Computed values

pristine Pt(111), surface Pt atom (bonded to H and 9 Pt; 0.1 Å above the adsorbate-free surface's top heavy atom) beside reacted SiH2I2 (split into SiH (on Pt), H (on Pt) and 2 × I (on Pt)), at a coverage of 0.94/nm² by r2SCAN+rVV10 (remark: other products may be lower) => Pt-H bond distance 1.74 Å, shortest Pt-Pt bond distance 2.73 Å, upper end of the Pt–Pt bond-length range 2.83 Å